Calculated properties

* TS3 (Ge(OH)3-OGe(OH)3 + HF, Ge–O cleavage path, GeO2 cluster model, aq.), 6 further explicit waters, etchant at 1 mol/L, associative path; at this point: Ge-O breaks: ωB97M-V/SMD//B3LYP-D4 Ge-O Wiberg bond order (bond to the leaving group) 0.08, intrinsic atomic orbital charge on the central Ge 1.82 e, intrinsic atomic orbital charge on the leaving O -0.85 e